{"compound": "amorphous InGaZnO4", "system": "In atom (neighbours O at 2.09, 2.10, 2.18, 2.18 and 2.21 Å; nearest metal Zn at 3.26 Å; 4.86 Å from the defect) at an O vacancy (charge +1; the missing O was bonded to 2 In and 1 Ga; nearest metals In at 2.1 Å, In at 2.2 Å, Ga at 3.0 Å, In at 3.2 Å and Ga at 3.5 Å)", "method": "HSE06 on r²SCAN geometries", "remark": "not checked against measurements; a learned potential made the glass; it may ionize in a larger cell; this method's Ga and In couplings were 30 to 70% too small in two measured radicals; the isotropic part lacks core polarization; this form is never the stable one in HSE06", "isotropic ¹¹⁵In hyperfine coupling [MHz]": 235, "principal ¹¹⁵In hyperfine value (smallest in size) [MHz]": 229, "principal ¹¹⁵In hyperfine value (middle in size) [MHz]": 230, "principal ¹¹⁵In hyperfine value (largest in size) [MHz]": 247}
{"compound": "a-InGaZnO (In:Ga:Zn = 2:1:2)", "system": "In atom (neighbours O at 2.07, 2.19, 2.26 and 2.61 Å; nearest metal Zn at 2.89 Å; 2.74 Å from the defect) with the most spin in its sphere at an O vacancy holding one H (charge 0; as H on metal; the missing O was bonded to 1 In, 1 Ga and 1 Zn; nearest metals Ga at 1.8 Å, Zn at 1.9 Å, In at 2.7 Å, Zn at 3.0 Å and Zn at 3.3 Å)", "method": "HSE06 on r²SCAN geometries", "remark": "not checked against measurements; a learned potential made the glass; it may ionize in a larger cell; this method's Ga and In couplings were 30 to 70% too small in two measured radicals; the isotropic part lacks core polarization; this form is never the stable one in HSE06", "isotropic ¹¹⁵In hyperfine coupling [MHz]": 6997, "principal ¹¹⁵In hyperfine value (smallest in size) [MHz]": 6912, "principal ¹¹⁵In hyperfine value (middle in size) [MHz]": 6917, "principal ¹¹⁵In hyperfine value (largest in size) [MHz]": 7162}
{"compound": "amorphous In-Ga-Zn oxide (In:Ga:Zn = 4:1:1)", "system": "In atom (neighbours O at 2.07, 2.08, 2.12, 2.24 and 2.34 Å; nearest metal Zn at 3.00 Å; 2.47 Å from the defect) at an O vacancy holding one H (charge 0; as H on metal; the missing O was bonded to 2 In, 1 Ga and 1 Zn; nearest metals Zn at 1.9 Å, In at 1.9 Å, Zn at 2.7 Å, In at 2.7 Å and In at 3.5 Å)", "method": "LAK on r²SCAN geometries", "remark": "not checked against measurements; a learned potential made the glass; it may ionize in a larger cell; the isotropic part lacks core polarization; this form is never the stable one in HSE06", "isotropic ¹¹⁵In hyperfine coupling [MHz]": 49.2, "principal ¹¹⁵In hyperfine value (smallest in size) [MHz]": 45.4, "principal ¹¹⁵In hyperfine value (middle in size) [MHz]": 46.1, "principal ¹¹⁵In hyperfine value (largest in size) [MHz]": 56.2}
{"compound": "amorphous In-Ga-O with In:Ga = 1:2", "system": "In atom (neighbours O at 2.13, 2.15, 2.15, 2.18, 2.25 and 2.35 Å; nearest metal Ga at 3.07 Å; 4.85 Å from the defect) at an O vacancy (charge +1; the missing O was bonded to 2 In and 1 Ga; nearest metals Ga at 1.7 Å, In at 2.0 Å, In at 2.3 Å, Ga at 3.4 Å and Ga at 3.4 Å)", "method": "LAK on r²SCAN geometries", "remark": "not checked against measurements; a learned potential made the glass; the isotropic part lacks core polarization; this form is never the stable one in HSE06", "isotropic ¹¹⁵In hyperfine coupling [MHz]": 111, "principal ¹¹⁵In hyperfine value (smallest in size) [MHz]": 105, "principal ¹¹⁵In hyperfine value (middle in size) [MHz]": 105, "principal ¹¹⁵In hyperfine value (largest in size) [MHz]": 122}
{"compound": "a-InGaZnO (In:Ga:Zn = 1:1:2)", "system": "In atom (neighbours O at 2.07, 2.16, 2.17, 2.26 and 2.26 Å; nearest metal Ga at 2.91 Å; 3.69 Å from the defect) at an O vacancy holding one H (charge 0; as H on metal; the missing O was bonded to 1 In and 2 Zn; nearest metals Zn at 1.8 Å, Zn at 2.2 Å, Zn at 2.8 Å, In at 3.0 Å and Zn at 3.3 Å)", "method": "LAK on r²SCAN geometries", "remark": "not checked against measurements; a learned potential made the glass; it may ionize in a larger cell; the isotropic part lacks core polarization; this form is never the stable one in HSE06", "isotropic ¹¹⁵In hyperfine coupling [MHz]": 928, "principal ¹¹⁵In hyperfine value (smallest in size) [MHz]": 891, "principal ¹¹⁵In hyperfine value (middle in size) [MHz]": 893, "principal ¹¹⁵In hyperfine value (largest in size) [MHz]": 1002}
{"compound": "a-InGaZnO (In:Ga:Zn = 1:2:1)", "system": "In atom (neighbours O at 2.06, 2.10, 2.12, 2.16, 2.40 and 2.64 Å; nearest metal Ga at 3.18 Å; 4.85 Å from the defect) at an O vacancy (charge +1; the missing O was bonded to 1 In, 1 Ga and 1 Zn; nearest metals Ga at 1.9 Å, Zn at 2.0 Å, In at 2.9 Å, Ga at 3.1 Å and Ga at 3.2 Å)", "method": "LAK on r²SCAN geometries", "remark": "not checked against measurements; a learned potential made the glass; the isotropic part lacks core polarization; this form is never the stable one in HSE06", "isotropic ¹¹⁵In hyperfine coupling [MHz]": 61.4, "principal ¹¹⁵In hyperfine value (smallest in size) [MHz]": 59.0, "principal ¹¹⁵In hyperfine value (middle in size) [MHz]": 59.6, "principal ¹¹⁵In hyperfine value (largest in size) [MHz]": 65.4}
{"compound": "amorphous In-Ga oxide (In:Ga = 1:1)", "system": "In atom (neighbours O at 1.99, 2.05, 2.07 and 2.13 Å; nearest metal In at 3.17 Å; 3.59 Å from the defect) at an O vacancy holding one H (charge 0; as H on metal; the missing O was bonded to 3 In; nearest metals In at 1.9 Å, In at 2.1 Å, Ga at 3.2 Å, In at 3.3 Å and In at 3.5 Å)", "method": "LAK on r²SCAN geometries", "remark": "not checked against measurements; a learned potential made the glass; it may ionize in a larger cell; the isotropic part lacks core polarization; this form is never the stable one in HSE06", "isotropic ¹¹⁵In hyperfine coupling [MHz]": 61.6, "principal ¹¹⁵In hyperfine value (smallest in size) [MHz]": 59.3, "principal ¹¹⁵In hyperfine value (middle in size) [MHz]": 59.8, "principal ¹¹⁵In hyperfine value (largest in size) [MHz]": 65.6}